HSE12+SOC gives HfNbTaTiC4 (P-1) an average DOS within approximately ±0.4 eV of the Fermi level of 0.215 states/eV per atom.
HSE gives Ir11 Pd1 Ta4 (No. 40) (dopants on mutually distant sites) an average DOS within approximately ±0.4 eV of the Fermi level of 0.271 states/eV per atom.
DFT-LDA gives a rhodium-on-iridium substitution (13-fold site) in Ir3 Si1 (No. 140) (dopant: Rh, 16.7%) an average DOS within approximately ±0.4 eV of the Fermi level of 0.674 states/eV per atom.
TM gives Mn substituting for Cr in CrTaC2 (R-3m) (25% Mn) an average DOS within approximately ±0.4 eV of the Fermi level of 0.421 states/eV per atom, a spin polarization ratio near the Fermi energy of 17.35 %, a total spin magnetic moment of the cell of 7.731 μ_B and a largest on-site spin moment of 2.247 μ_B.
r²SCAN predicts that a neutral N vacancy in MgY3N (Pm-3m) (40-atom cell) has an average DOS within approximately ±0.4 eV of the Fermi level of 0.796 states/eV per atom.
r2SCAN+SOC gives La1 Ni4 Ti7 (No. 119) (middle impurity pair) an average DOS within approximately ±0.4 eV of the Fermi level of 1.311 states/eV per atom.
HSE gives a neutral C interstitial in Ti3Pt2PdZnIn2 (Amm2) (27-atom cell) an average DOS within approximately ±0.4 eV of the Fermi level of 0.421 states/eV per atom.
HSE predicts that a gallium-on-gold substitution in Ag2 Au1 Ca4 In1 (No. 166) (1 of 4 replaced) has an average DOS within approximately ±0.4 eV of the Fermi level of 0.470 states/eV per atom.
r2SCAN+SOC predicts that a neutral palladium antisite on the gold site (next to 5 Au and 5 Zr) in Au3 Pd1 Zr2 (No. 99) (24-site supercell) has an average DOS within approximately ±0.4 eV of the Fermi level of 0.370 states/eV per atom.
r²SCAN predicts that a neutral gallium vacancy defect (site 1 of 3) in Ga4 Pt3 Ru1 Y2 (No. 115) (30-site supercell) has an average DOS within approximately ±0.4 eV of the Fermi level of 0.466 states/eV per atom.
GGA-PBEsol gives Sr2AuCu3As4 (P-4m2) an average DOS within approximately ±0.4 eV of the Fermi level of 0.333 states/eV per atom.
HSE predicts that a sodium-on-niobium substitution in Nb2C (niobium hemicarbide) (No. 164) (1 of 18 replaced) has an average DOS within approximately ±0.4 eV of the Fermi level of 0.315 states/eV per atom.
r²SCAN gives the neutral zirconium self-interstitial in Ag1 Zr4 (No. 139) (25-site supercell) an average DOS within approximately ±0.4 eV of the Fermi level of 0.996 states/eV per atom.
r²SCAN gives Co8 Nb3 Ti1 (No. 156) (remark: doubtful) an average DOS within approximately ±0.4 eV of the Fermi level of 1.208 states/eV per atom, a spin polarization ratio near the Fermi energy of -21.15 % and a largest on-site spin moment of 1.782 μ_B.
r²SCAN gives an aluminum-on-boron substitution in T2-phase Ta5B2Ge (dopant: Al, 25%) an average DOS within approximately ±0.4 eV of the Fermi level of 0.357 states/eV per atom.
r²SCAN gives a neutral tin antisite on the hafnium site in Hf1 S2 Sn1 Te2 (No. 164) (24-site supercell) an average DOS within approximately ±0.4 eV of the Fermi level of 0.216 states/eV per atom.
HSE03 predicts that Ba2 In3 Mg1 Pd4 (No. 21) has an average DOS within approximately ±0.4 eV of the Fermi level of 0.466 states/eV per atom.
vdW-DF3-opt2 predicts that Cu1 Pt1 Sb1 (No. 64) has an average DOS within approximately ±0.4 eV of the Fermi level of 0.380 states/eV per atom.
r²SCAN gives Fe2CoPt3 (P4/mmm) an average DOS within approximately ±0.4 eV of the Fermi level of 0.654 states/eV per atom, a spin polarization ratio near the Fermi energy of -55.22 % and a largest on-site spin moment of 3.180 μ_B.
HSE03+SOC predicts that a copper-on-nickel substitution in Ba1 Ca1 Ni2 Si2 (No. 99) (1 of 8 replaced) has an average DOS within approximately ±0.4 eV of the Fermi level of 0.570 states/eV per atom.
r2SCAN+SOC predicts that YCd7Se8 (P4/mmm) (far pair) has an average DOS within approximately ±0.4 eV of the Fermi level of 0.129 states/eV per atom.
r²SCAN gives Bi2 In1 (No. 191) (remark: doubtful) an average DOS within approximately ±0.4 eV of the Fermi level of 0.528 states/eV per atom.
AM05 predicts that a tungsten-on-titanium substitution in Rh3 Ti1 (No. 221) (1 of 8 replaced) has an average DOS within approximately ±0.4 eV of the Fermi level of 0.828 states/eV per atom.
DFT-LDA predicts that NiTe (nickel monotelluride) (No. 160) has an average DOS within approximately ±0.4 eV of the Fermi level of 0.580 states/eV per atom.
WC gives Ba2 Fe1 O6 Ru1 (No. 225) (remark: not the ground state) an average DOS within approximately ±0.4 eV of the Fermi level of 0.681 states/eV per atom, a spin polarization ratio near the Fermi energy of 24.68 % and a largest on-site spin moment of 3.474 μ_B.
HSE gives a neutral Li interstitial in LaYBi2 (R-3m) (28-atom cell) an average DOS within approximately ±0.4 eV of the Fermi level of 0.141 states/eV per atom.
r2SCAN+SOC predicts that Al4 Fe1 La1 (No. 51) has an average DOS within approximately ±0.4 eV of the Fermi level of 0.560 states/eV per atom.
r²SCAN gives Ca1 Cd2 La1 (No. 225) an average DOS within approximately ±0.4 eV of the Fermi level of 0.632 states/eV per atom.
GGA-PBEsol predicts that CuAgIn2Sn2Se8 (Imm2) has an average DOS within approximately ±0.4 eV of the Fermi level of 0.300 states/eV per atom and an E_mix (ref. CuInSnSe4 and AgInSnSe4, both Imma) of 5.717 meV/atom.
GGA-PBEsol gives Ruddlesden–Popper Sr3V2O7 (No. 139) an average DOS within approximately ±0.4 eV of the Fermi level of 0.315 states/eV per atom.
optB88-vdW predicts that a neutral boron interstitial in Ga3 Pt1 Zr2 (No. 194) (36-site supercell) has an average DOS within approximately ±0.4 eV of the Fermi level of 0.635 states/eV per atom.
HSE gives a neutral zinc vacancy defect (12-fold site) in Al1 Au2 Zn2 (No. 13) (30-site supercell) an average DOS within approximately ±0.4 eV of the Fermi level of 0.275 states/eV per atom.